Computed values

Calculations on BaSrZrSnO6 (F-43m) with DFT-HSE06 yield a computed minimum direct band gap of 6.02 eV.